Computed values

dissociation of SiCl₃OC(CH₃)(CHC(CH₃)(O))* into acac* and SiCl₃* on Si-terminated NiSi₂(111), acac: acetylacetonate
functional: harmonic transition-state theory on rev-vdW-DF2
remark: this method missed its lab check on barriers; a lower, chelated state may have been missed; only an estimate, as no saddle converged
log10(k_f/s⁻¹) at 200 °C: 0.9
log10(k_f/s⁻¹) at 300 °C: 3.0
log10(k_f/s⁻¹) at 400 °C: 4.5

aqueous-phase Ga–O bond scission in the Ga₂O₃ cluster model Ga(OH)₂(H₂O)-OGa(OH)₂(H₂O) by HO₂⁻ without O–O cleavage in the anion, 3 extra explicit H2O, [etchant] = 1 M, incoming ligand coordinates to the metal first
functional: ωB97M-V/SMD//B3LYP-D4
remark: this method missed its lab check; includes the metal's uptake of water; the metal may hold too few waters; forms with a further bridge, which can be much lower, were left out
Gibbs free energy of the third intermediate (bond intact, new non-water ligand on the metal) relative to the separated reactants at 25 °C: -52.8 kJ mol⁻¹
fourth transition-state free energy with respect to infinitely separated reactants (gallium–oxygen bond cleavage, 25 °C): -18.2 kJ mol⁻¹
ΔG of the product complex vs. separated reactants (25 °C): -31.1 kJ mol⁻¹